Crystal & Symmetry & Case & Functional & E_form [eV atom⁻¹] & experiment \\
\hline
Na2LiAlP2 & Cmce, No. 64 & - & r2SCAN+rVV10 & -0.78 & - \\
CdAsP & Pna21 & - & HSEsol & -0.13 & - \\
NiSO4 & Cmcm, No. 63 & - & DFT-r2SCAN & -1.41 & formation enthalpy -216 kcal/mol, or -1.56 eV/atom (298 K) \\
MnMo2S4 & C2/m, No. 12 & - & r2SCAN+rVV10 & -0.94 & - \\
ScMoSi & P-62m, No. 189 & - & DFT-r2SCAN & -0.51 & - \\
HgBiP & P3m1, No. 156 & - & r2SCAN+rVV10 & 0.14 & - \\
Ba4As3 & I-43d, No. 220 & - & r2SCAN+rVV10 & -1.32 & - \\
PbGaO(BO3) & Pnma, No. 62 & - & DFT-r2SCAN & -2.09 & - \\
CaMgPd & Pnma, No. 62 & - & DFT-r2SCAN & -0.60 & - \\
Ag2GaAlO4 & P2/c, No. 13 & - & DFT-r2SCAN & -1.80 & - \\
Co2CuSnGe & Pmma, No. 51 & - & DFT-PBEsol & -0.16 & - \\
Mo3N2 & R-3m, No. 166 & - & DFT-r2SCAN & -0.42 & - \\
YNi2Al3 & P6/mmm, No. 191 & - & DFT-r2SCAN & -0.66 & - \\
Ag2Cr3TaS8 & R-3m, No. 166 & - & DFT-r2SCAN & -0.89 & - \\
Ag2CdGeTeSe3 & Cm, No. 8 & - & r2SCAN+rVV10 & -0.29 & - \\
YIrGa & Pnma, No. 62 & - & DFT-r2SCAN & -0.94 & - \\
YAg6Si2 & P4/mmm, No. 123 & - & DFT-r2SCAN & -0.20 & - \\
AlZr31N32 & Pm-3m, No. 221 & - & DFT-r2SCAN & -1.90 & - \\
Y2AlGe3 & Pnma, No. 62 & - & DFT-r2SCAN & -0.71 & - \\
Pb3GeTe4 & Pm-3m & - & r2SCAN+rVV10 & -0.32 & - \\
Tm6ReO12 & R-3, No. 148 & - & DFT-r2SCAN & -3.57 & - \\
HgIn4Se3 & P1, No. 1 & no spin & r2SCAN+rVV10 & -0.40 & - \\
Ta3Mo2 & R-3m, No. 166 & - & DFT-r2SCAN & -0.18 & - \\
AuGeTe & Pmn21 & - & DFT-r2SCAN & -0.04 & - \\